DFT results

Formula & System & Theory & Remark & Result \\
\hline
a Si vacancy near the interface of Si2N2O on Si(001) & 3.5 Å into the Si from interface 1, at a site bonded to 4 Si & r2SCAN & one site in one model; one charge is only metastable; a nearby site is lower; a lower state of another sort isn't counted; a broken-symmetry spin state; the same calculation in HSE06 missed its lab check & thermodynamic charge-state transition energy (+2/+1) from the top of the silicon valence band -0.33 eV; thermodynamic charge-state transition energy (-1/-2) from the top of the silicon valence band 0.86 eV \\
O vacancy near the interface of Hf0.5Zr0.5O2/SiO2 on Si(001) & 2.7 Å into the amorphous Hf0.5Zr0.5O2 from interface 2, the first interface of SiO2 with Hf0.5Zr0.5O2, at a site bonded to 1 Hf + 2 Zr & TASK & one site in one model; a metastable level in HSE06; the same calculation in HSE06 missed its lab check & thermodynamic charge-state transition energy (+1/0) from the top of the silicon valence band 0.74 eV \\
an N vacancy with added F near the interface of Si3N4 on Si(001) & 0.3 Å into the amorphous Si3N4 from interface 1 & HISS & one site in one model; the defect moves or rebonds away from this site; includes a wider rearrangement of the stack; the same calculation in HSE06 missed its lab check & thermodynamic charge-state transition energy (+2/+1) from the top of the silicon valence band 0.58 eV \\
O-vacancy defect near the interface between HfSiO4 and Si(001) & 7.4 Å into the amorphous HfSiO4 from interface 2, the lower (001) face of Si against HfSiO4, at a site bonded to 1 Hf + 1 Si & HSE06 & one site in one model; a metastable level; this method missed its lab check & thermodynamic charge-state transition energy (+1/0) from the top of the silicon valence band 0.04 eV; trap depth below the Si conduction band, +1/0 transition 1.08 eV; (+1/0) charge transition level above the a-HfSiO4 VBM 3.19 eV; thermodynamic transition level (+1/0), energy below the conduction band minimum of amorphous HfSiO4 2.71 eV \\